- RbTe (P-62m, No. 189), P_Te (site 2 of 2), site fraction 1/18: hybrid DFT (HSE06) (remark: doubtful: the cells may differ in a second way, such as a distortion that only some of them made, so their differences needn't come from the stated change) net spin moment of the cell 1 μB, largest spin moment on one atom 0.286 μB
- GdTlSe2 (R-3m, No. 166), Mg_Tl, site fraction 1/7: DFT-PBEsol (remark: doubtful) net spin moment of the cell 48.25 μB, largest spin moment on one atom 6.883 μB
- Sr4IrO6 (R-3c, No. 167), vanadium at the iridium position, site fraction 1/4: DFT (r2SCAN) net spin moment of the cell 2 μB, largest spin moment on one atom 0.457 μB
- fergusonite YNbO4 (C2/c, No. 15), Sc_Nb, site fraction 1/4: DFT-PBEsol net spin moment of the cell 1.994 μB, largest spin moment on one atom 0.487 μB
- Ba2PI (R-3m), neutral Ba vacancy, 28-atom cell: PBEsol+SOC net spin moment of the cell 1.996 μB, largest spin moment on one atom 0.207 μB, largest orbital moment on one atom, in size 0.002 μB
- M-YTaO4 (C2/c), K substituting for Y, 1 in 8: optB88-vdW net spin moment of the cell 2 μB, largest spin moment on one atom 0.495 μB
- scheelite-type LuVO4 (I41/a), Cd substituting for V, 1 in 4: DFT-PBEsol net spin moment of the cell 3 μB, largest spin moment on one atom 0.527 μB
- zircon GdVO4, W_V, 25% W doping: mBEEF (remark: doubtful) net spin moment of the cell 28.05 μB, largest spin moment on one atom 6.826 μB
- zircon-type ScVO4 (I41/amd, No. 141), C_O, site fraction 1/24: DFT-PBEsol net spin moment of the cell 2.001 μB, largest spin moment on one atom 0.619 μB
- MgY2HfO6 (P21/c), N substituting for O (site 3 of 3), 1 in 24: r²SCAN+D3(BJ)-ATM net spin moment of the cell 1 μB, largest spin moment on one atom 0.713 μB
- 4H-SnS2 (P63mc), Cr substituting for Sn, 1 in 8: DD-r²SCANH (remark: doubtful) net spin moment of the cell 2 μB
- HCrO2 (Pc, No. 7), Ni_Cr, site fraction 1/12: DFT-PBEsol (remark: doubtful: the moment doesn't fit the electron count, so bands are partly filled on this k-mesh) net spin moment of the cell 1.181 μB, largest spin moment on one atom 2.416 μB
- VOF2 (P1, No. 1), Fe_V (site 4 of 4), site fraction 1/12: DFT-PBEsol (remark: doubtful: the cell isn't fully relaxed) net spin moment of the cell 13.35 μB, largest spin moment on one atom 3.552 μB
- Ni3V2O8 (Cmce), Nb substituting for V, 1 in 4: DFT (r2SCAN) net spin moment of the cell 12 μB, largest spin moment on one atom 1.651 μB
- KAlS2 (C2), neutral K interstitial, 32-atom cell: DFT (r2SCAN) (remark: doubtful: the moment doesn't fit the electron count, so bands are partly filled on this k-mesh) net spin moment of the cell 0.750 μB, largest spin moment on one atom 0.030 μB
- zinc-blende GaP, Cr_Ga, site fraction 1/27: DFT-PBEsol net spin moment of the cell 3 μB, largest spin moment on one atom 2.580 μB
- CuMoO4-III (P-1, No. 2), Cd_Cu, site fraction 1/4: DFT (LDA) (remark: not the ground state) net spin moment of the cell 3 μB, largest spin moment on one atom 0.595 μB
- MgCdZnO3 (P-4m2, No. 115), N_O (next to 2 Cd and 2 Zn), site fraction 1/24: hybrid DFT (HSE06) net spin moment of the cell 1 μB
- KAg3CdC6N6 (P312, No. 149), Va_N^{0}, 34-atom supercell: DFT (r2SCAN) net spin moment of the cell 1 μB, largest spin moment on one atom 0.437 μB
- vysotskite (PdS), Mo_Pd (site 3 of 3), site fraction 1/16: DFT (LDA) (remark: doubtful: the moment doesn't fit the electron count, so bands are partly filled on this k-mesh) net spin moment of the cell 3.199 μB, largest spin moment on one atom 2.192 μB
- GaAl5As2Sb4 (P3m1, No. 156), Mg_Ga, site fraction 1/4: DFT-PBEsol (remark: doubtful: the moment doesn't fit the electron count, so bands are partly filled on this k-mesh) net spin moment of the cell 0.555 μB, largest spin moment on one atom 0.055 μB
- ordered Cd0.125Zn0.875Te (P3m1, No. 156), In_Zn (site 5 of 7), site fraction 1/21: hybrid DFT (HSE06) (remark: doubtful) net spin moment of the cell 1 μB
- andalusite (Al2SiO5), Cr_Al (6-fold site), site fraction 1/8: HLE17 net spin moment of the cell 2.998 μB, largest spin moment on one atom 2.964 μB
- RbCaH3 (Pm-3m), Y substituting for Ca, 12.5% Y: N12-SX (remark: doubtful) net spin moment of the cell 0.250 μB, largest spin moment on one atom 0.072 μB